With LAK with a full core hole on r2SCAN geometries, we obtain for an O atom (neighbours Ga at 1.94 Å (which has 4 O), Zn at 2.07 Å (4 O), In at 2.08 Å (4 O), Zn at 2.18 Å (4 O)) in low-density amorphous structure of InGaZnO₄ at 4.75 grams per cubic centimetre (defect-free quenched configuration #8, spectral broadening 1 eV, measured ZnO peak used as the energy calibration standard) (remark: not checked against measurements; a learned potential made the glass) a peak cross-section of the O K-edge absorption (1st of 3 peaks) of 1.00 Mb, a peak cross-section of the O K-edge absorption (2nd of 3 peaks) of 0.49 Mb and a peak cross-section of the O K-edge absorption (3rd of 3 peaks) of 0.54 Mb.
Calculations on an O atom (neighbours Ga at 1.82 Å (which has 4 O), Ga at 1.91 Å (5 O), In at 2.17 Å (6 O)) in amorphous indium gallium zinc oxide with an atomic ratio of In:Ga:Zn = 2:3:1 (defect-free quenched configuration #6, spectral broadening 1 eV, measured ZnO peak used as the energy calibration standard) with LAK with a full core hole on r2SCAN geometries (remark: not checked against measurements; a learned potential made the glass) yield a peak cross-section of the O K-edge absorption (1st of 2 peaks) of 0.99 Mb and a peak cross-section of the O K-edge absorption (2nd of 2 peaks) of 0.99 Mb.
Calculations on an O atom (neighbours Zn at 1.87 Å (which has 4 O), Zn at 1.89 Å (4 O), Zn at 1.89 Å (4 O)) in non-crystalline In-Zn oxide of metal composition In:Zn = 1:5 (defect-free cell from quench 1, reconstructed into a lower-energy geometry, 1 eV spectral smearing, energy scale anchored to the experimental peak of ZnO) with r2SCAN with a full core hole (remark: not checked against measurements; a learned potential made the glass) yield a peak cross-section of the O K-edge absorption (1st of 4 peaks) of 0.88 Mb, a peak cross-section of the O K-edge absorption (2nd of 4 peaks) of 0.74 Mb, a peak cross-section of the O K-edge absorption (3rd of 4 peaks) of 0.45 Mb and a peak cross-section of the O K-edge absorption (4th of 4 peaks) of 0.51 Mb.